Relaxed structures from a DFT study of interstitial O at the C core of the basal 90° Shockley partial in SiC (P63mc)

They can include metastable forms and reference structures, such as a clean host or a free molecule. Learned potentials proposed many of the starting structures, and made any amorphous part.

The defect in the dipole's cell (C448OSi448, charge -1, net moment 1 μB), relaxed in r2SCAN:
897
Lattice="19.5527 -20.1928 -1.5565 17.7566 20.1928 1.5522 0 0 12.3107" pbc="T T T"
Si 8.875 -2.387 -0.082
C 17.572 -17.968 -0.024
Si 19.365 -17.346 -0.023
C 19.451 -15.451 -0.02
Si 15.937 -14.797 -0.017
Si 21.241 -14.828 -0.022
C 15.969 -12.907 -0.014
C 21.282 -12.924 -0.019
Si 14.206 -12.275 -0.012
Si 19.512 -12.291 -0.017
Si 24.853 -12.319 -0.022
C 14.206 -10.403 -0.01
C 19.522 -10.399 -0.013
C 24.867 -10.405 -0.015
Si 12.431 -9.788 -0.01
Si 17.745 -9.768 -0.01
Si 23.086 -9.762 -0.014
Si 28.433 -9.772 -0.015
C 12.416 -7.917 -0.012
C 17.726 -7.876 -0.007
C 23.079 -7.85 -0.01
C 28.443 -7.84 -0.009
Si 8.882 -7.325 -0.019
Si 14.176 -7.284 -0.005
Si 19.494 -7.245 -0.008
Si 24.861 -7.205 -0.009
Si 30.235 -7.214 -0.018
C 8.882 -5.468 -0.032
C 14.14 -5.411 0.001
C 19.444 -5.355 -0.004
C 24.833 -5.291 -0.003
C 30.26 -5.295 -0.023
Si 5.411 -4.79 -0.018
Si 10.639 -4.848 -0.01
Si 15.882 -4.751 0
Si 21.208 -4.71 -0.007
Si 32.081 -4.695 -0.015
Si 26.622 -4.624 0.03
C 10.621 -3.003 -0.004
C 5.489 -2.916 -0.014
C 15.789 -2.861 0.008
C 21.096 -2.814 -0.009
C 32.16 -2.789 -0.022
Si 14 -2.255 0.012
Si 3.779 -2.229 -0.01
Si 19.277 -2.201 -0.001
Si 24.647 -2.119 0.012
Si 30.374 -2.112 -0.033
C 13.803 -0.369 0.043
C 3.949 -0.341 -0.006
C 19.071 -0.315 0.002
C 35.996 -0.307 -0.017
Si 5.806 0.236 0.028
C 26.567 -2.688 0.09
Si 11.987 0.218 0.09
Si 27.171 0.537 0.369
Si 9.162 0.137 1.425
Si 25.082 0.535 1.403
C 20.221 -17.981 1.519
Si 22.033 -17.366 1.517
C 22.114 -15.467 1.518
C 16.803 -15.434 1.52
Si 23.916 -14.856 1.514
Si 18.582 -14.811 1.518
C 13.325 -12.883 1.527
C 18.622 -12.914 1.521
C 23.952 -12.942 1.519
Si 16.857 -12.283 1.523
Si 22.178 -12.3 1.52
C 11.549 -10.408 1.53
C 16.861 -10.401 1.527
C 22.192 -10.398 1.525
C 27.54 -10.418 1.523
Si 9.773 -9.799 1.528
Si 15.086 -9.778 1.53
Si 20.411 -9.766 1.527
Si 25.762 -9.762 1.524
C 9.766 -7.934 1.521
C 15.068 -7.896 1.532
C 20.395 -7.866 1.531
C 25.764 -7.838 1.529
Si 11.533 -7.319 1.528
Si 16.829 -7.259 1.533
Si 22.171 -7.23 1.53
Si 27.551 -7.196 1.534
C 11.514 -5.46 1.531
C 6.26 -5.442 1.522
C 16.781 -5.375 1.537
C 22.125 -5.335 1.532
C 27.559 -5.274 1.546
Si 8.026 -4.849 1.51
Si 13.246 -4.784 1.535
Si 18.534 -4.729 1.535
Si 23.897 -4.68 1.534
Si 29.385 -4.662 1.53
C 8.071 -2.985 1.502
C 2.884 -2.866 1.532
C 13.17 -2.895 1.546
C 18.424 -2.836 1.538
C 23.783 -2.785 1.536
C 29.454 -2.764 1.53
Si 11.389 -2.297 1.533
Si 6.376 -2.241 1.515
Si 16.621 -2.219 1.547
Si 21.947 -2.178 1.534
Si 33.113 -2.178 1.521
C 6.591 -0.419 1.527
C 1.323 -0.318 1.536
C 21.703 -0.295 1.532
C 33.351 -0.284 1.493
Si 3.137 0.296 1.536
Si 19.904 0.326 1.543
Si 35.152 0.333 1.513
Si 29.923 0.392 1.52
C 8.911 2.039 1.515
C 3.339 2.192 1.532
C 19.731 2.219 1.544
Si 10.726 2.706 1.542
Si 5.17 2.789 1.519
Si 16.155 2.816 1.549
Si 21.473 2.865 1.541
Si 31.855 2.892 1.538
C 10.674 4.625 1.54
C 5.241 4.695 1.527
C 16.069 4.707 1.545
C 21.399 4.75 1.546
C 31.919 4.778 1.539
Si 7.053 5.289 1.516
Si 12.458 5.292 1.543
Si 17.839 5.352 1.544
Si 28.426 5.459 1.547
C 7.077 7.218 1.531
C 12.439 7.21 1.543
C 17.799 7.248 1.544
C 23.121 7.285 1.549
C 28.426 7.324 1.544
Si 10.651 7.838 1.539
Si 16.012 7.864 1.544
Si 21.344 7.89 1.546
C 10.657 9.76 1.542
C 16.007 9.759 1.544
C 21.331 9.768 1.544
C 26.644 9.781 1.544
Si 14.229 10.394 1.543
Si 19.56 10.398 1.543
Si 24.87 10.394 1.543
C 14.251 12.302 1.545
C 19.574 12.288 1.542
C 24.868 12.262 1.54
Si 16.04 12.926 1.544
Si 21.35 12.907 1.541
C 16.094 14.82 1.544
C 21.39 14.786 1.54
Si 17.891 15.449 1.543
C 17.998 17.344 1.544
Si 16.251 17.991 1.543
Si 27.663 -2.097 1.605
C 11.1 -0.423 1.601
C 16.409 -0.334 1.565
Si 14.584 0.277 1.59
C 14.386 2.171 1.557
C 30.08 2.286 1.555
C 24.912 2.386 1.551
Si 26.663 2.992 1.601
C 26.665 4.847 1.573
Si 23.149 5.406 1.552
Si 26.651 7.921 1.551
C 28.154 -0.242 1.736
Si 8.904 -2.437 3.031
Si 24.689 -2.123 3.044
O 8.879 -0.66 3.019
C 30.814 -0.253 3.01
C 24.418 -0.239 3
Si 5.812 0.246 3.02
Si 22.563 0.359 3.049
Si 32.557 0.358 3.045
Si 7.909 2.715 3.009
C 7.949 4.635 3.047
C 17.566 -17.966 3.055
Si 19.359 -17.343 3.054
C 19.447 -15.449 3.057
Si 15.948 -14.784 3.061
Si 21.237 -14.825 3.055
C 15.976 -12.899 3.064
C 21.28 -12.922 3.058
Si 14.208 -12.278 3.067
Si 19.51 -12.291 3.061
Si 24.854 -12.317 3.056
C 14.208 -10.406 3.069
C 19.521 -10.398 3.065
C 24.868 -10.404 3.062
Si 12.433 -9.793 3.068
Si 17.743 -9.769 3.067
Si 23.086 -9.761 3.064
Si 28.433 -9.77 3.065
C 12.421 -7.925 3.065
C 17.724 -7.877 3.071
C 23.08 -7.849 3.068
C 28.443 -7.838 3.074
Si 8.887 -7.336 3.06
Si 14.177 -7.284 3.069
Si 19.493 -7.245 3.07
Si 24.862 -7.205 3.068
Si 30.235 -7.214 3.074
C 8.892 -5.478 3.052
C 14.139 -5.408 3.071
C 19.442 -5.356 3.073
C 24.836 -5.294 3.069
C 30.262 -5.296 3.082
Si 10.646 -4.855 3.069
Si 5.417 -4.787 3.061
Si 15.88 -4.749 3.075
Si 21.206 -4.712 3.071
Si 32.087 -4.703 3.07
Si 26.625 -4.626 3.075
C 10.634 -2.982 3.09
C 5.505 -2.907 3.063
C 15.779 -2.857 3.082
C 21.089 -2.819 3.072
C 32.179 -2.808 3.073
C 26.575 -2.693 3.077
Si 13.984 -2.252 3.091
Si 3.789 -2.23 3.068
Si 19.273 -2.202 3.077
Si 30.411 -2.116 3.066
C 13.708 -0.373 3.145
C 3.976 -0.339 3.083
C 19.059 -0.317 3.075
C 35.987 -0.305 3.064
Si 0.491 0.319 3.076
Si 17.259 0.308 3.089
C 6.055 2.148 3.053
C 11.666 2.102 3.104
C 17.077 2.201 3.084
C 22.359 2.246 3.082
C 32.705 2.253 3.07
C 27.525 2.376 3.147
Si 13.454 2.769 3.097
Si 18.83 2.842 3.08
Si 24.073 2.931 3.101
Si 34.48 2.868 3.067
Si 29.275 2.998 3.09
C 13.376 4.67 3.085
C 18.744 4.729 3.082
C 24.033 4.802 3.101
C 29.299 4.85 3.081
Si 9.753 5.261 3.072
Si 15.155 5.327 3.084
Si 20.503 5.374 3.083
Si 25.784 5.447 3.107
Si 31.069 5.436 3.078
C 9.757 7.195 3.079
C 15.122 7.232 3.083
C 20.465 7.263 3.083
C 25.771 7.314 3.093
Si 13.33 7.848 3.082
Si 7.977 7.851 3.072
Si 18.685 7.878 3.082
Si 23.996 7.909 3.087
Si 29.31 7.921 3.083
C 13.331 9.758 3.083
C 18.674 9.765 3.082
C 23.986 9.775 3.082
Si 11.553 10.409 3.081
Si 16.9 10.397 3.082
Si 22.214 10.398 3.082
C 11.568 12.335 3.084
C 16.92 12.295 3.082
C 22.221 12.277 3.08
Si 13.366 12.944 3.082
Si 18.702 12.92 3.081
Si 23.994 12.884 3.077
C 13.41 14.845 3.082
C 18.754 14.808 3.081
Si 20.541 15.437 3.079
Si 15.221 15.463 3.082
C 15.322 17.361 3.08
Si 18.907 17.98 3.084
Si 11.815 0.2 3.186
Si 27.874 0.563 3.441
Si 8.399 0.184 4.484
Si 29.966 0.538 4.468
C 8.798 2.044 4.524
C 20.218 -17.979 4.59
Si 22.027 -17.36 4.589
C 22.112 -15.463 4.592
C 16.8 -15.436 4.599
Si 23.914 -14.852 4.588
Si 18.58 -14.811 4.598
C 13.323 -12.891 4.606
C 18.621 -12.914 4.601
C 23.95 -12.939 4.594
Si 16.856 -12.283 4.604
Si 22.177 -12.298 4.597
C 11.552 -10.41 4.607
C 16.861 -10.4 4.607
C 22.192 -10.397 4.602
C 27.539 -10.417 4.601
Si 9.775 -9.806 4.606
Si 15.086 -9.776 4.607
Si 20.411 -9.764 4.604
Si 25.762 -9.761 4.602
C 9.77 -7.945 4.598
C 15.066 -7.893 4.609
C 20.397 -7.863 4.608
C 25.763 -7.836 4.607
Si 11.536 -7.329 4.603
Si 16.828 -7.259 4.61
Si 22.174 -7.227 4.607
Si 27.546 -7.186 4.613
C 11.523 -5.471 4.604
C 6.264 -5.45 4.597
C 16.779 -5.374 4.613
C 22.132 -5.329 4.609
C 27.536 -5.25 4.625
Si 8.032 -4.866 4.59
Si 13.26 -4.802 4.617
Si 18.533 -4.729 4.612
Si 23.909 -4.673 4.607
Si 29.34 -4.611 4.607
C 8.08 -2.995 4.566
C 2.886 -2.863 4.606
C 13.203 -2.923 4.631
C 18.422 -2.837 4.615
C 23.817 -2.77 4.598
C 29.336 -2.636 4.602
Si 6.386 -2.288 4.597
Si 16.621 -2.22 4.62
Si 21.959 -2.175 4.603
Si 33.123 -2.179 4.602
C 6.628 -0.391 4.613
C 1.346 -0.317 4.619
C 16.42 -0.334 4.626
C 21.706 -0.295 4.579
C 33.35 -0.286 4.599
Si 3.173 0.298 4.627
Si 14.604 0.28 4.643
Si 19.906 0.326 4.601
Si 35.148 0.334 4.605
Si 25.123 0.385 4.6
C 3.355 2.191 4.616
C 14.407 2.174 4.628
C 19.728 2.219 4.617
C 24.959 2.284 4.633
C 30.138 2.389 4.618
Si 10.695 2.669 4.616
Si 5.192 2.779 4.608
Si 16.167 2.82 4.623
Si 21.467 2.865 4.617
Si 31.888 2.935 4.612
C 10.654 4.605 4.619
C 5.248 4.688 4.61
C 16.076 4.71 4.621
C 21.397 4.751 4.621
C 26.663 4.834 4.649
C 31.938 4.807 4.614
Si 7.057 5.288 4.597
Si 12.452 5.284 4.621
Si 17.843 5.355 4.621
Si 23.143 5.419 4.628
Si 28.426 5.448 4.63
C 7.078 7.217 4.609
C 12.435 7.206 4.621
C 17.801 7.25 4.621
C 23.117 7.293 4.625
C 28.426 7.317 4.624
Si 10.651 7.843 4.617
Si 16.014 7.866 4.62
Si 21.342 7.894 4.622
Si 26.652 7.919 4.628
C 10.658 9.764 4.619
C 16.008 9.761 4.62
C 21.33 9.77 4.62
C 26.645 9.779 4.621
Si 14.23 10.398 4.62
Si 19.56 10.4 4.62
Si 24.87 10.392 4.62
C 14.251 12.305 4.621
C 19.575 12.29 4.62
C 24.87 12.261 4.616
Si 16.041 12.927 4.62
Si 21.352 12.909 4.618
C 16.094 14.821 4.62
C 21.395 14.789 4.618
Si 17.891 15.451 4.62
C 17.996 17.347 4.621
Si 16.248 17.992 4.62
Si 11.437 -2.378 4.664
Si 27.383 -2.068 4.672
Si 26.669 2.973 4.675
C 26.897 -0.236 4.799
C 11.04 -0.55 4.875
C 9.516 -0.567 5.661
C 17.569 -17.967 6.129
Si 19.361 -17.344 6.13
C 19.449 -15.45 6.134
Si 15.937 -14.797 6.139
Si 21.239 -14.825 6.133
C 15.97 -12.907 6.141
C 21.281 -12.922 6.136
Si 14.207 -12.277 6.143
Si 19.512 -12.291 6.139
Si 24.853 -12.317 6.133
C 14.207 -10.405 6.145
C 19.522 -10.398 6.142
C 24.867 -10.403 6.14
Si 12.432 -9.793 6.148
Si 17.744 -9.768 6.145
Si 23.086 -9.761 6.142
Si 28.433 -9.771 6.141
C 12.418 -7.923 6.149
C 17.725 -7.876 6.147
C 23.079 -7.849 6.146
C 28.443 -7.839 6.147
Si 8.886 -7.348 6.136
Si 19.494 -7.245 6.147
Si 24.861 -7.204 6.147
Si 30.235 -7.214 6.138
C 8.897 -5.501 6.121
C 19.444 -5.355 6.149
C 30.26 -5.295 6.133
Si 5.413 -4.805 6.133
Si 21.209 -4.71 6.147
Si 32.08 -4.696 6.14
C 5.494 -2.924 6.123
C 21.098 -2.814 6.144
C 32.158 -2.789 6.133
Si 8.99 -2.392 6.065
Si 3.789 -2.238 6.146
Si 19.279 -2.201 6.15
Si 30.373 -2.112 6.123
C 19.078 -0.315 6.149
C 24.239 -0.264 6.104
C 35.996 -0.306 6.134
C 30.635 -0.219 6.074
Si 0.484 0.321 6.142
Si 22.496 0.349 6.13
Si 32.488 0.368 6.117
C 32.692 2.254 6.148
Si 7.951 2.708 6.117
Si 34.475 2.866 6.148
C 7.957 4.633 6.132
Si 14.177 -7.286 6.151
C 14.141 -5.411 6.158
C 24.833 -5.291 6.152
Si 10.655 -4.894 6.158
Si 15.884 -4.752 6.156
Si 26.622 -4.624 6.186
C 10.672 -3.068 6.178
C 15.792 -2.861 6.163
C 26.567 -2.688 6.245
Si 14.008 -2.257 6.173
Si 24.648 -2.119 6.167
C 13.809 -0.37 6.191
C 4.04 -0.345 6.179
Si 5.911 0.237 6.218
Si 12.005 0.218 6.248
Si 17.268 0.308 6.161
C 6.09 2.137 6.162
C 11.701 2.113 6.155
C 17.08 2.202 6.163
C 22.349 2.245 6.152
C 27.514 2.354 6.226
Si 13.475 2.787 6.159
Si 18.832 2.84 6.16
Si 24.067 2.935 6.155
Si 29.267 2.946 6.173
C 13.387 4.682 6.16
C 18.746 4.729 6.16
C 24.03 4.804 6.159
C 29.292 4.819 6.167
Si 9.76 5.271 6.153
Si 15.163 5.334 6.159
Si 20.504 5.374 6.161
Si 25.783 5.445 6.181
Si 31.063 5.424 6.157
C 9.758 7.201 6.155
C 15.126 7.236 6.159
C 20.466 7.263 6.161
C 25.771 7.312 6.169
Si 7.977 7.854 6.15
Si 13.335 7.852 6.157
Si 18.685 7.878 6.16
Si 23.996 7.907 6.165
Si 29.311 7.921 6.161
C 13.334 9.759 6.158
C 18.674 9.765 6.159
C 23.986 9.773 6.16
Si 11.555 10.405 6.159
Si 16.899 10.397 6.159
Si 22.214 10.396 6.159
C 11.574 12.324 6.162
C 16.919 12.295 6.159
C 22.221 12.275 6.157
Si 13.369 12.942 6.162
Si 18.702 12.92 6.158
Si 23.995 12.877 6.154
C 13.416 14.842 6.163
C 18.754 14.808 6.158
Si 20.541 15.436 6.156
Si 15.223 15.462 6.16
C 15.327 17.359 6.16
Si 18.909 17.981 6.16
Si 27.17 0.537 6.525
Si 9.424 0.206 7.441
Si 8.036 -4.858 7.646
C 8.084 -3.015 7.587
C 33.348 -0.285 7.646
Si 25.082 0.534 7.559
C 8.984 2.102 7.592
C 20.216 -17.982 7.668
Si 22.027 -17.364 7.668
C 22.112 -15.465 7.67
C 16.803 -15.435 7.676
Si 23.916 -14.854 7.667
Si 18.582 -14.811 7.674
C 13.326 -12.884 7.683
C 18.622 -12.915 7.677
C 23.952 -12.941 7.672
Si 16.857 -12.284 7.679
Si 22.178 -12.299 7.676
C 11.551 -10.411 7.687
C 16.862 -10.401 7.682
C 22.192 -10.398 7.68
C 27.54 -10.419 7.679
Si 9.774 -9.804 7.686
Si 15.087 -9.779 7.685
Si 20.411 -9.766 7.682
Si 25.762 -9.763 7.68
C 9.768 -7.941 7.68
C 15.069 -7.898 7.687
C 20.395 -7.865 7.686
C 25.764 -7.838 7.684
Si 11.535 -7.326 7.694
Si 16.83 -7.26 7.688
Si 22.171 -7.23 7.685
Si 27.55 -7.196 7.69
C 6.26 -5.451 7.673
C 11.519 -5.471 7.703
C 16.784 -5.377 7.692
C 22.125 -5.335 7.687
C 27.558 -5.274 7.701
Si 13.251 -4.791 7.698
Si 18.537 -4.73 7.69
Si 23.897 -4.68 7.689
Si 29.385 -4.662 7.686
C 2.878 -2.873 7.675
C 13.19 -2.902 7.711
C 18.432 -2.838 7.691
C 23.783 -2.785 7.691
C 29.454 -2.764 7.685
Si 6.373 -2.357 7.672
Si 11.416 -2.317 7.713
Si 16.633 -2.221 7.699
Si 21.947 -2.178 7.689
Si 33.112 -2.178 7.675
C 1.32 -0.319 7.675
C 16.439 -0.334 7.704
C 21.703 -0.295 7.687
Si 3.127 0.3 7.678
Si 14.635 0.283 7.723
Si 19.904 0.326 7.697
Si 35.148 0.333 7.664
Si 29.923 0.392 7.676
C 3.338 2.194 7.68
C 14.401 2.176 7.707
C 19.731 2.219 7.699
C 30.08 2.286 7.71
C 24.912 2.386 7.707
Si 5.173 2.793 7.678
Si 10.766 2.754 7.684
Si 16.165 2.822 7.703
Si 21.473 2.865 7.696
Si 31.855 2.892 7.694
C 5.242 4.696 7.679
C 10.694 4.657 7.692
C 16.075 4.712 7.7
C 21.399 4.75 7.701
C 26.665 4.847 7.729
C 31.919 4.778 7.695
Si 7.054 5.293 7.671
Si 12.473 5.311 7.699
Si 17.843 5.355 7.699
Si 23.149 5.406 7.707
Si 28.426 5.459 7.703
C 7.077 7.22 7.685
C 12.446 7.222 7.698
C 17.802 7.25 7.699
C 23.121 7.285 7.704
C 28.427 7.323 7.699
Si 10.654 7.843 7.697
Si 16.015 7.867 7.699
Si 21.344 7.89 7.7
Si 26.652 7.919 7.706
C 10.658 9.764 7.698
C 16.008 9.761 7.698
C 21.331 9.767 7.698
C 26.645 9.778 7.7
Si 14.229 10.396 7.699
Si 19.56 10.397 7.698
Si 24.869 10.389 7.698
C 14.251 12.303 7.7
C 19.574 12.287 7.697
C 24.869 12.256 7.694
Si 16.04 12.926 7.699
Si 21.35 12.904 7.696
C 16.093 14.819 7.698
C 21.391 14.783 7.693
Si 17.89 15.448 7.696
C 17.995 17.343 7.695
Si 16.249 17.991 7.696
Si 27.662 -2.097 7.761
C 6.695 -0.516 7.819
C 11.196 -0.426 7.783
Si 26.662 2.992 7.756
C 28.154 -0.242 7.892
C 8.151 -0.489 8.566
C 17.567 -17.968 9.21
Si 19.36 -17.346 9.21
C 19.448 -15.451 9.212
Si 15.948 -14.784 9.216
Si 21.239 -14.827 9.21
C 15.976 -12.899 9.219
C 21.281 -12.923 9.214
Si 14.208 -12.278 9.223
Si 19.511 -12.292 9.217
Si 24.856 -12.323 9.212
C 14.208 -10.406 9.225
C 19.522 -10.399 9.221
C 24.869 -10.407 9.218
Si 12.433 -9.793 9.226
Si 17.744 -9.77 9.223
Si 23.087 -9.763 9.219
Si 28.433 -9.772 9.221
C 12.422 -7.926 9.228
C 17.725 -7.878 9.226
C 23.08 -7.85 9.223
C 28.443 -7.839 9.229
Si 8.884 -7.33 9.215
Si 14.179 -7.287 9.226
Si 19.494 -7.246 9.226
Si 24.862 -7.206 9.223
Si 30.235 -7.214 9.23
C 8.882 -5.477 9.2
C 14.146 -5.414 9.228
C 19.443 -5.356 9.229
C 24.836 -5.295 9.225
C 30.262 -5.296 9.237
Si 5.405 -4.811 9.218
Si 10.62 -4.822 9.219
Si 15.887 -4.752 9.232
Si 21.207 -4.712 9.227
Si 32.087 -4.703 9.226
Si 26.625 -4.627 9.23
C 5.478 -2.941 9.21
C 10.585 -2.944 9.225
C 15.799 -2.861 9.237
C 21.091 -2.819 9.228
C 32.179 -2.808 9.228
C 26.575 -2.693 9.233
Si 8.825 -2.262 9.152
Si 14.014 -2.254 9.247
Si 3.77 -2.246 9.213
Si 19.276 -2.203 9.233
Si 24.688 -2.123 9.2
Si 30.411 -2.116 9.222
C 3.916 -0.35 9.212
C 19.063 -0.318 9.231
C 30.815 -0.253 9.166
C 35.979 -0.305 9.212
C 24.416 -0.239 9.156
Si 5.71 0.236 9.224
Si 0.479 0.318 9.22
Si 17.265 0.308 9.245
Si 22.561 0.358 9.205
Si 32.558 0.357 9.2
C 6.05 2.13 9.193
C 11.689 2.115 9.244
C 17.078 2.201 9.242
C 22.358 2.246 9.238
C 32.705 2.252 9.226
Si 7.936 2.691 9.151
Si 18.83 2.842 9.237
Si 34.48 2.868 9.222
Si 29.275 2.998 9.246
C 7.952 4.627 9.19
C 13.386 4.681 9.239
C 18.745 4.729 9.238
C 29.299 4.85 9.237
Si 9.756 5.262 9.228
Si 15.162 5.333 9.24
Si 20.503 5.374 9.239
Si 31.069 5.435 9.234
C 9.758 7.196 9.233
C 15.125 7.236 9.238
C 20.466 7.263 9.239
C 25.771 7.313 9.249
Si 7.977 7.848 9.229
Si 13.333 7.852 9.24
Si 18.685 7.878 9.238
Si 23.996 7.908 9.243
Si 29.311 7.92 9.239
C 13.332 9.76 9.239
C 18.674 9.764 9.237
C 23.985 9.773 9.238
Si 11.553 10.409 9.238
Si 16.899 10.396 9.237
Si 22.213 10.395 9.237
C 11.568 12.335 9.24
C 16.919 12.294 9.237
C 22.219 12.273 9.235
Si 13.366 12.944 9.238
Si 18.7 12.917 9.236
Si 23.994 12.877 9.232
C 13.41 14.845 9.237
C 18.751 14.805 9.234
Si 20.537 15.429 9.232
Si 15.22 15.462 9.236
C 15.321 17.361 9.233
Si 18.902 17.978 9.231
C 13.816 -0.367 9.263
Si 11.999 0.223 9.289
C 27.525 2.376 9.302
Si 13.466 2.785 9.25
Si 24.073 2.93 9.257
C 24.032 4.802 9.257
Si 25.784 5.447 9.263
Si 27.874 0.563 9.597
Si 8.263 0.155 10.44
Si 29.967 0.538 10.624
C 20.219 -17.982 10.747
Si 22.03 -17.366 10.745
C 22.113 -15.467 10.747
Si 23.916 -14.856 10.742
C 23.951 -12.942 10.749
Si 8.014 -4.842 10.726
C 8.032 -2.992 10.695
Si 6.342 -2.283 10.749
C 6.465 -0.406 10.744
C 21.703 -0.295 10.737
C 8.772 2.055 10.692
C 16.801 -15.437 10.754
Si 18.582 -14.813 10.753
C 13.322 -12.89 10.761
C 18.622 -12.916 10.756
Si 16.857 -12.284 10.759
Si 22.178 -12.3 10.753
C 11.549 -10.408 10.764
C 16.862 -10.4 10.762
C 22.192 -10.398 10.758
C 27.54 -10.421 10.756
Si 9.773 -9.798 10.763
Si 15.087 -9.776 10.763
Si 20.412 -9.765 10.76
Si 25.762 -9.763 10.757
C 9.766 -7.933 10.756
C 15.068 -7.894 10.766
C 20.397 -7.864 10.763
C 25.763 -7.837 10.763
Si 11.53 -7.311 10.758
Si 16.829 -7.259 10.766
Si 22.174 -7.228 10.763
Si 27.546 -7.187 10.768
C 6.254 -5.455 10.755
C 11.512 -5.447 10.755
C 16.782 -5.376 10.771
C 22.132 -5.33 10.765
C 27.536 -5.25 10.78
Si 13.262 -4.802 10.768
Si 18.535 -4.73 10.769
Si 23.908 -4.673 10.762
Si 29.34 -4.612 10.763
C 2.879 -2.869 10.759
C 13.214 -2.935 10.776
C 18.427 -2.838 10.772
C 23.816 -2.77 10.754
C 29.337 -2.636 10.758
Si 11.446 -2.369 10.774
Si 16.627 -2.221 10.78
Si 21.958 -2.176 10.76
Si 33.124 -2.179 10.758
Si 27.383 -2.068 10.828
C 11.313 -0.505 10.847
C 1.313 -0.319 10.761
C 16.431 -0.335 10.788
C 33.352 -0.286 10.755
Si 3.122 0.295 10.77
Si 14.622 0.283 10.806
Si 19.902 0.325 10.76
Si 35.15 0.333 10.76
Si 25.122 0.385 10.755
C 3.343 2.189 10.759
C 14.403 2.176 10.788
C 19.726 2.218 10.774
C 24.959 2.284 10.788
C 30.138 2.389 10.774
Si 10.669 2.647 10.76
Si 5.184 2.778 10.754
Si 16.165 2.82 10.782
Si 21.466 2.865 10.774
Si 31.889 2.934 10.768
Si 26.669 2.973 10.83
C 10.653 4.597 10.769
C 5.246 4.686 10.757
C 16.075 4.71 10.778
C 21.396 4.751 10.778
C 26.663 4.834 10.805
C 31.939 4.807 10.77
Si 7.062 5.269 10.753
Si 12.447 5.28 10.775
Si 17.842 5.354 10.778
Si 23.142 5.419 10.784
Si 28.426 5.448 10.786
C 7.08 7.206 10.765
C 12.435 7.204 10.775
C 17.802 7.249 10.777
C 23.117 7.293 10.782
C 28.426 7.316 10.78
Si 10.65 7.839 10.774
Si 16.015 7.866 10.777
Si 21.341 7.893 10.778
Si 26.652 7.919 10.785
C 10.657 9.761 10.776
C 16.008 9.761 10.777
C 21.329 9.769 10.776
C 26.645 9.779 10.779
Si 14.229 10.397 10.777
Si 19.558 10.397 10.776
Si 24.87 10.392 10.776
C 14.25 12.305 10.777
C 19.571 12.285 10.775
C 24.869 12.26 10.772
Si 16.04 12.926 10.776
Si 21.347 12.901 10.774
C 16.092 14.82 10.775
C 21.384 14.778 10.771
Si 17.89 15.449 10.774
C 17.994 17.345 10.772
Si 16.245 17.991 10.773
C 9.862 -0.56 10.909
C 26.896 -0.236 10.954
C 8.959 -0.579 12.101
C 30.636 -0.22 12.23
C 24.239 -0.264 12.259
Si 0.485 0.318 12.304
Si 17.257 0.307 12.329
Si 22.496 0.349 12.286
Si 32.491 0.368 12.273
C 6.05 2.139 12.3
C 11.673 2.105 12.315
C 17.075 2.2 12.323
C 22.349 2.245 12.308
C 32.693 2.254 12.304
Si 7.915 2.657 12.269
Si 13.454 2.779 12.317
Si 18.829 2.839 12.317
Si 24.067 2.935 12.31
Si 29.267 2.946 12.328
Si 34.477 2.864 12.304
C 7.952 4.609 12.3
C 13.379 4.675 12.316
C 18.744 4.727 12.317
C 24.03 4.804 12.315
C 29.292 4.819 12.323
Si 9.75 5.25 12.306
Si 15.157 5.329 12.315
Si 20.503 5.373 12.317
Si 25.783 5.445 12.337
Si 31.062 5.425 12.312
C 9.757 7.19 12.311
C 15.123 7.233 12.315
C 20.465 7.262 12.317
C 25.77 7.312 12.325
Si 7.978 7.846 12.305
Si 13.331 7.846 12.313
Si 18.684 7.877 12.316
Si 23.995 7.908 12.321
Si 29.31 7.922 12.316
C 13.333 9.755 12.314
C 18.673 9.764 12.316
C 23.986 9.775 12.316
Si 11.555 10.403 12.315
Si 16.899 10.396 12.315
Si 22.213 10.395 12.315
C 11.574 12.323 12.317
C 16.918 12.294 12.315
C 22.218 12.273 12.313
Si 13.369 12.941 12.318
Si 18.7 12.918 12.314
Si 23.992 12.878 12.311
C 13.416 14.841 12.319
C 18.75 14.806 12.313
Si 20.538 15.432 12.312
Si 15.224 15.461 12.316
C 15.329 17.359 12.315
Si 18.902 17.978 12.313
C 27.514 2.354 12.381
